Calculated properties

1. tetragonal MgCd2ZnSe4 (I-4, no. 82): r2SCAN+rVV10 net magnetic moment 0.00 μB per atom
2. TlCuPS3 (P21/c): r2SCAN net magnetic moment 0.00 μB per atom
3. cubic La2Pd2O7 (Fd-3m, no. 227): r2SCAN net magnetic moment 0.00 μB per atom
4. ZnAl2GeN4 (Pmn21): HSE06 net magnetic moment 0.00 μB per atom
5. monoclinic Sc5SbTe5 (Cm, no. 8): r2SCAN net magnetic moment 0.00 μB per atom
6. Be8Sn7GeAs16 (I-4): r2SCANh net magnetic moment 0.00 μB per atom
7. orthorhombic InGaS3 (Cmc2_1, no. 36): r2SCAN net magnetic moment 0.00 μB per atom
8. tetragonal Y8NbV7O32 (I-4, no. 82): B3LYP net magnetic moment 0.00 μB per atom
9. trigonal MgHgB4C16N16 (P-3m1, no. 164): HSE06+D3 net magnetic moment 0.00 μB per atom
10. orthorhombic Y2AlSe (Cmcm, no. 63): r2SCAN net magnetic moment 0.00 μB per atom
11. rhombohedral Li24RuNb7O32 (R3m, no. 160): PBE0 (remark: the magnetic order is undecided) net magnetic moment 0.05 μB per atom
12. MgHgZn2Se4 (I-4): r2SCAN net magnetic moment 0.00 μB per atom
13. CoAl31 (Pm-3m): r2SCAN net magnetic moment 0.00 μB per atom
14. TlCuTe (P-6m2): r2SCAN+rVV10 net magnetic moment 0.00 μB per atom
15. orthorhombic BaSi2O5 (Pnma, no. 62): r2SCAN+rVV10 net magnetic moment 0.00 μB per atom
16. CuPdO2 (Pmna): r2SCAN net magnetic moment 0.00 μB per atom
17. marcasite-type RuSb2 (Pnnm): r2SCANh net magnetic moment 0.00 μB per atom
18. rhombohedral InSb3Te6 (R3m, no. 160): r2SCAN+rVV10 net magnetic moment 0.00 μB per atom
19. rhombohedral Zr2NiAl3 (R-3m, no. 166): r2SCAN+rVV10 net magnetic moment 0.00 μB per atom
20. orthorhombic CdZn4Se4S (Imm2, no. 44): HSE06 net magnetic moment 0.00 μB per atom
21. monoclinic TiTa2W8 (C2/m, no. 12): r2SCAN net magnetic moment 0.00 μB per atom
22. triclinic Pb15Zr16TaO48 (P1, no. 1): r2SCAN net magnetic moment 0.00 μB per atom
23. hexagonal Hf3N2 (P6_3mc, no. 186): r2SCAN net magnetic moment 0.00 μB per atom
24. B2 LuZn (Pm-3m, no. 221): r2SCAN net magnetic moment 0.00 μB per atom
25. defect chalcopyrite CdGa2S4: HSE06 net magnetic moment 0.00 μB per atom
26. CuCoO2 delafossite: r2SCAN net magnetic moment 0.00 μB per atom
27. hexagonal CaAl2O4 (P6_322, no. 182): r2SCAN+rVV10 net magnetic moment 0.00 μB per atom
28. Ba9Sc2Si6O24 (R-3): r2SCAN net magnetic moment 0.00 μB per atom
29. triclinic MoIn3Al8Sb12 (P1, no. 1): r2SCANh (remark: the magnetic order is undecided) net magnetic moment 0.00 μB per atom
30. triclinic FeIn3Al8Sb12 (P1, no. 1): r2SCAN+rVV10 net magnetic moment 0.00 μB per atom
31. tetragonal Ba2Sr2As2O (I4/mmm, no. 139): r2SCAN net magnetic moment 0.00 μB per atom
32. Be8Al8VSi7N24 (P1): r2SCAN (remark: the magnetic order is undecided) net magnetic moment 0.02 μB per atom